DFT results

Pr2Tm3Ru2 in C2/c was studied in r2SCAN, where its volumetric mass density equals 9.02 g/cm³ and its electronic density of states at the Fermi level N(EF) equals 0.861 per eV per atom. Ru8CuAl in P2/m was studied in r2SCAN, where its volume per atom equals 13.4 Å³/atom. Within r2SCAN, the ReIrGa5Si (201) surface in C2/m is found to have a surface energy of 0.99 J m-2. KBeP in P63/mmc was studied in r2SCAN, where its enthalpy of formation equals -0.56 eV/atom. Ba2Ge4MoSi3O18 in Pm was studied in r2SCAN, where its enthalpy of formation equals -2.45 eV/atom. Within DD-r²SCANH with spin-orbit coupling, Cs3Cu2Cl5 in Pnma is found to have a calculated bandgap of 6.09 eV. RaLaYSnOS in P4/nmm was studied in r²SCAN+rVV10, where its volume per atom equals 27.7 Å³/atom. the LaZr2CN2 (01-11) surface in P-3m1 was studied in r2SCAN, where its WF equals 1.39 eV.